First-principles data

r2SCAN predicts that PdAu2O4 in P4/ncc (at 300 K) (remark: metallic, and in good metals electrons carry most of the heat; the lattice part leaves out scattering by electrons, so may be too high) has a lattice thermal conductivity within one 100 nm grain (a) of 6.8 W/(m K), a lattice thermal conductivity within one 100 nm grain (b) of 6.8 W/(m K) and a lattice thermal conductivity within one 100 nm grain (c) of 15 W/(m K). r2SCAN gives RuBa3NaO6 in R-3c (for T = 600 K) a lattice thermal conductivity within one 100 nm grain (a) of 1.6 W/(m K), a lattice thermal conductivity within one 100 nm grain (b) of 1.6 W/(m K) and a lattice thermal conductivity within one 100 nm grain (c) of 1.8 W/(m K). r2SCAN+rVV10 gives Ge2S3 in Pnma (for T = 300 K) a lattice thermal conductivity within one 100 nm grain (a) of 0.77 W/(m K), a lattice thermal conductivity within one 100 nm grain (b) of 6.4 W/(m K) and a lattice thermal conductivity within one 100 nm grain (c) of 0.60 W/(m K). r2SCAN+U predicts that MoSnScO6 in P42nm (for T = 300 K) has a lattice thermal conductivity within one 100 nm grain (a) of 8.2 W/(m K), a lattice thermal conductivity within one 100 nm grain (b) of 8.2 W/(m K) and a lattice thermal conductivity within one 100 nm grain (c) of 7.6 W/(m K). r2SCAN gives LiSr2BeB3O8 in P21/c (for T = 300 K) a lattice thermal conductivity within one 100 nm grain (a) of 0.95 W/(m K), a lattice thermal conductivity within one 100 nm grain (b) of 1.2 W/(m K) and a lattice thermal conductivity within one 100 nm grain (c) of 0.96 W/(m K). r2SCAN+rVV10 predicts that PtBa2Se in R-3m (for T = 600 K) has a lattice thermal conductivity within one 100 nm grain (a) of 1.2 W/(m K), a lattice thermal conductivity within one 100 nm grain (b) of 1.2 W/(m K) and a lattice thermal conductivity within one 100 nm grain (c) of 1.1 W/(m K). r2SCAN predicts that CoAgS2 in P63/mmc (for T = 300 K) has a lattice thermal conductivity within one 100 nm grain (a) of 16 W/(m K), a lattice thermal conductivity within one 100 nm grain (b) of 16 W/(m K) and a lattice thermal conductivity within one 100 nm grain (c) of 9.2 W/(m K). r2SCAN predicts that wurtsalt ZrZnN2 (for T = 300 K) has a lattice thermal conductivity within one 100 nm grain (a) of 6.5 W/(m K), a lattice thermal conductivity within one 100 nm grain (b) of 6.5 W/(m K) and a lattice thermal conductivity within one 100 nm grain (c) of 4.0 W/(m K).